Computed values

tetragonal NiFe2Ru [P4/mmm, No. 123]
functional: r²SCAN
remark: doubtful: it includes the strain energy of another functional's geometry
formation energy: 0.03 eV/atom

stannite-type SnZnCu2S4, substitutional In on the Zn site, 1 in 4
functional: GGA-PBE
lattice constant a: 5.532 Å
lattice constant c: 10.97 Å
mean distance from the doped site to its 4 nearest neighbours: 2.518 Å
change in volume per atom: 2.607 %

β-SrSi2, (110) face, 4.7 Å film
functional: GGA-PBE
surface energy: 0.61 J/m2

trigonal Ga3PAs2 [P3m1, No. 156], (11-20) face, 5.9 Å film
functional: SevenNet-l3i5 (machine-learned potential)
surface energy: 0.63 J/m2

beta-Si3N4 [P63/m, No. 176], substitutional Ge on the N site (site 1 of 2), 1 in 16
functional: PBE0
remark: doubtful
calculated widest gap near the Fermi level: 1.931 eV
net spin moment of the cell: 0.000 μB
largest spin moment on one atom: 0.000 μB
experiment: undoped Si3N4 (amorphous): band gap = 5.0 eV (stoichiometric)

trigonal Pb3SSeTe [P3m1, No. 156]
functional: r²SCAN
lattice constant a: 8.808 Å
lattice constant c: 10.78 Å

fcc Pt, substitutional Mn, 1 in 27
functional: GGA-PBE
net spin moment of the cell: 5.024 μB
largest spin moment on one atom: 3.737 μB

AlBN2, film with its surfaces parallel to the (11-20) planes, about 7 Å thick, with Sb for the outermost N
functional: GGA-PBE
ionization potential: 4.93 eV

trigonal V2Co3Si4 [P-3m1, No. 164], neutral native Si interstitial, 36-atom cell
functional: GGA-PBEsol
density of states within about 0.4 eV of the Fermi level: 0.492 states/eV per atom

GaSe, sheet
functional: GGA-PBE
lattice constant a: 3.820 Å
height between the outermost atoms: 4.835 Å

rhombohedral MoWTaN3 [R3, No. 146], substitutional Bi on the W site, under +0.75% of biaxial strain in the (0001) plane, 1 in 4
functional: r²SCAN
remark: doubtful: it includes the strain energy of another functional's geometry
substitution energy: 3.88 eV

B1 ScN, (110) face, 6.4 Å film
functional: RPBE
ionization potential: 3.34 eV

rhombohedral BiSbTe3 [R3m, No. 160], two-dimensional (2D) nanosheet, 2 layers
functional: HSE06@PBE
remark: doubtful
electron affinity: 4.22 eV

triclinic Sn2SiGeSe8 [P-1, No. 2]
functional: r²SCAN
remark: doubtful: it includes the strain energy of another functional's geometry
energy of mixing from SnGeSe4 and SnSiSe4 in the P21/c structure: 3.681 meV/atom

GeSc2SeTe3 [Imm2]
functional: DFT-LDA
remark: doubtful: the gap is so narrow that the bands may be crossed or inverted
calculated band gap: 0.04 eV

SnS2 [I-42d], (110) surface, 11.7 Å film
functional: WC
surface energy: 0.60 J/m2